{"formula": "monoclinic AuCl4Li", "sg": "C2/c", "xc": "r2SCAN + SOC", "valence-band spin-splitting energy [meV]": 0.00, "valence-band spin-splitting coefficient α [eV Å]": 0.00, "spin splitting of the conduction band [meV]": 0.00, "spin-splitting strength α in the conduction band [eV Å]": 0.00}
{"formula": "Na8As2Po", "sg": "Immm", "xc": "r2SCAN + SOC", "valence-band spin-splitting energy [meV]": 0.00, "valence-band spin-splitting coefficient α [eV Å]": 0.00, "spin splitting of the conduction band [meV]": 0.00, "spin-splitting strength α in the conduction band [eV Å]": 0.00}
{"formula": "C8H6CuN3", "sg": "P21/c", "xc": "r2SCAN + SOC", "valence-band spin-splitting energy [meV]": 0.00, "valence-band spin-splitting coefficient α [eV Å]": 0.00, "spin splitting of the conduction band [meV]": 0.00, "spin-splitting strength α in the conduction band [eV Å]": 0.00}
{"formula": "monoclinic Br3Pb", "sg": "C2/m", "xc": "r2SCAN + SOC", "valence-band spin-splitting energy [meV]": 0.00, "valence-band spin-splitting coefficient α [eV Å]": 0.00, "spin splitting of the conduction band [meV]": 0.00, "spin-splitting strength α in the conduction band [eV Å]": 0.00}
{"formula": "triclinic K4Mo3O7(O2)4·2H2O", "sg": "P-1", "xc": "r2SCAN + SOC", "valence-band spin-splitting energy [meV]": 0.00, "valence-band spin-splitting coefficient α [eV Å]": 0.00, "spin splitting of the conduction band [meV]": 0.00, "spin-splitting strength α in the conduction band [eV Å]": 0.00}
{"formula": "triclinic C19H14N2", "sg": "P-1", "xc": "r2SCAN + SOC", "valence-band spin-splitting energy [meV]": 0.00, "valence-band spin-splitting coefficient α [eV Å]": 0.00, "spin splitting of the conduction band [meV]": 0.00, "spin-splitting strength α in the conduction band [eV Å]": 0.00}
{"formula": "rhombohedral O3ZnZr", "sg": "R-3c", "xc": "r2SCAN + SOC", "valence-band spin-splitting energy [meV]": 0.00, "valence-band spin-splitting coefficient α [eV Å]": 0.00, "spin splitting of the conduction band [meV]": 0.00, "spin-splitting strength α in the conduction band [eV Å]": 0.00}
{"formula": "tetragonal Fr2S4U", "sg": "I4/mmm", "xc": "r2SCAN + SOC", "valence-band spin-splitting energy [meV]": 0.00, "valence-band spin-splitting coefficient α [eV Å]": 0.00, "spin splitting of the conduction band [meV]": 0.00, "spin-splitting strength α in the conduction band [eV Å]": 0.00}
{"formula": "orthorhombic AcCsF6Mg", "sg": "Imma", "xc": "r2SCAN + SOC", "valence-band spin-splitting energy [meV]": 0.00, "valence-band spin-splitting coefficient α [eV Å]": 0.00, "spin splitting of the conduction band [meV]": 0.00, "spin-splitting strength α in the conduction band [eV Å]": 0.00}
{"formula": "triclinic C20H20F4N8O10", "sg": "P-1", "xc": "r2SCAN + SOC", "valence-band spin-splitting energy [meV]": 0.00, "valence-band spin-splitting coefficient α [eV Å]": 0.00, "spin splitting of the conduction band [meV]": 0.00, "spin-splitting strength α in the conduction band [eV Å]": 0.00}
{"formula": "CsLa3F10", "sg": "Fm-3m", "xc": "r2SCAN + SOC", "valence-band spin-splitting energy [meV]": 0.00, "valence-band spin-splitting coefficient α [eV Å]": 0.00, "spin splitting of the conduction band [meV]": 0.00, "spin-splitting strength α in the conduction band [eV Å]": 0.00}
{"formula": "trigonal Mg2O8P2Sr", "sg": "P-3", "xc": "r2SCAN + SOC", "valence-band spin-splitting energy [meV]": 0.00, "valence-band spin-splitting coefficient α [eV Å]": 0.00, "spin splitting of the conduction band [meV]": 0.00, "spin-splitting strength α in the conduction band [eV Å]": 0.00}
{"formula": "monoclinic Cl4KLiMg", "sg": "P2_1/m", "xc": "r2SCAN + SOC", "valence-band spin-splitting energy [meV]": 0.00, "valence-band spin-splitting coefficient α [eV Å]": 0.00, "spin splitting of the conduction band [meV]": 0.00, "spin-splitting strength α in the conduction band [eV Å]": 0.00}
{"formula": "orthorhombic Mg2O4Pt", "sg": "Imma", "xc": "r2SCAN + SOC", "valence-band spin-splitting energy [meV]": 0.00, "valence-band spin-splitting coefficient α [eV Å]": 0.00, "spin splitting of the conduction band [meV]": 0.00, "spin-splitting strength α in the conduction band [eV Å]": 0.00}
{"formula": "triclinic C20H13Cl2N3", "sg": "P-1", "xc": "r2SCAN + SOC", "valence-band spin-splitting energy [meV]": 0.00, "valence-band spin-splitting coefficient α [eV Å]": 0.00, "spin splitting of the conduction band [meV]": 0.00, "spin-splitting strength α in the conduction band [eV Å]": 0.00}
{"formula": "tetragonal Ba8O24Ti7Zr", "sg": "I4mm", "xc": "r2SCAN + SOC", "valence-band spin-splitting energy [meV]": 0.00, "spin splitting of the conduction band [meV]": 0.00}
{"formula": "monoclinic CaO3Si", "sg": "P2_1/c", "xc": "r2SCAN + SOC", "valence-band spin-splitting energy [meV]": 0.00, "valence-band spin-splitting coefficient α [eV Å]": 0.00, "spin splitting of the conduction band [meV]": 0.00, "spin-splitting strength α in the conduction band [eV Å]": 0.00}
{"formula": "tetragonal C2CeO6", "sg": "I-42d", "xc": "r2SCAN + SOC", "valence-band spin-splitting energy [meV]": 1, "spin splitting of the conduction band [meV]": 83}
{"formula": "triclinic LaNaO8Se2", "sg": "P-1", "xc": "r2SCAN + SOC", "valence-band spin-splitting energy [meV]": 0.00, "valence-band spin-splitting coefficient α [eV Å]": 0.00, "spin splitting of the conduction band [meV]": 0.00, "spin-splitting strength α in the conduction band [eV Å]": 0.00}
{"formula": "orthorhombic N5NbSr2W", "sg": "Cmc2_1", "xc": "r2SCAN + SOC", "valence-band spin-splitting energy [meV]": 7, "spin splitting of the conduction band [meV]": 17}
{"formula": "tetragonal AgGaMg2S4", "sg": "I-42m", "xc": "r2SCAN + SOC", "valence-band spin-splitting energy [meV]": 20, "spin splitting of the conduction band [meV]": 0.00}
{"formula": "MoO3", "sg": "P63", "xc": "r2SCAN + SOC", "valence-band spin-splitting energy [meV]": 12, "spin splitting of the conduction band [meV]": 0.00, "spin-splitting strength α in the conduction band [eV Å]": 0.07}
{"formula": "C15H17N5O", "sg": "P-1", "xc": "r2SCAN + SOC", "valence-band spin-splitting energy [meV]": 0.00, "valence-band spin-splitting coefficient α [eV Å]": 0.00, "spin splitting of the conduction band [meV]": 0.00, "spin-splitting strength α in the conduction band [eV Å]": 0.00}
{"formula": "monoclinic Mg(ClO4)2·4H2O", "sg": "C2/m", "xc": "r2SCAN + SOC", "valence-band spin-splitting energy [meV]": 0.00, "valence-band spin-splitting coefficient α [eV Å]": 0.00, "spin splitting of the conduction band [meV]": 0.00, "spin-splitting strength α in the conduction band [eV Å]": 0.00}
{"formula": "FrPt2S3", "sg": "R-3m", "xc": "r2SCAN + SOC", "valence-band spin-splitting energy [meV]": 0.00, "valence-band spin-splitting coefficient α [eV Å]": 0.00, "spin splitting of the conduction band [meV]": 0.00, "spin-splitting strength α in the conduction band [eV Å]": 0.00}
{"formula": "trigonal F6LiPtTl", "sg": "P-31c", "xc": "r2SCAN + SOC", "valence-band spin-splitting energy [meV]": 0.00, "valence-band spin-splitting coefficient α [eV Å]": 0.00, "spin splitting of the conduction band [meV]": 0.00, "spin-splitting strength α in the conduction band [eV Å]": 0.00}
{"formula": "LiH2SeI", "sg": "Pmma", "xc": "r2SCAN + SOC", "valence-band spin-splitting energy [meV]": 0.00, "valence-band spin-splitting coefficient α [eV Å]": 0.00, "spin splitting of the conduction band [meV]": 0.00, "spin-splitting strength α in the conduction band [eV Å]": 0.00}
{"formula": "orthorhombic FO2V", "sg": "P2_12_12_1", "xc": "r2SCAN + SOC", "valence-band spin-splitting energy [meV]": 1, "spin splitting of the conduction band [meV]": 10}
{"formula": "TeOF2", "sg": "P21", "xc": "r2SCAN + SOC", "valence-band spin-splitting energy [meV]": 6, "valence-band spin-splitting coefficient α [eV Å]": 0.06, "spin splitting of the conduction band [meV]": 110, "spin-splitting strength α in the conduction band [eV Å]": 0.40}
{"formula": "TlBaSBr", "sg": "R3m", "xc": "r2SCAN + SOC", "valence-band spin-splitting energy [meV]": 0.00, "valence-band spin-splitting coefficient α [eV Å]": 0.11, "spin splitting of the conduction band [meV]": 0.00, "spin-splitting strength α in the conduction band [eV Å]": 0.10}
{"formula": "SrAlF5", "sg": "C2/c", "xc": "r2SCAN + SOC", "valence-band spin-splitting energy [meV]": 0.00, "valence-band spin-splitting coefficient α [eV Å]": 0.00, "spin splitting of the conduction band [meV]": 0.00, "spin-splitting strength α in the conduction band [eV Å]": 0.00}
{"formula": "rhombohedral Ce3K3LiS8", "sg": "R-3m", "xc": "r2SCAN + SOC", "valence-band spin-splitting energy [meV]": 0.00, "valence-band spin-splitting coefficient α [eV Å]": 0.00, "spin splitting of the conduction band [meV]": 0.00, "spin-splitting strength α in the conduction band [eV Å]": 0.00}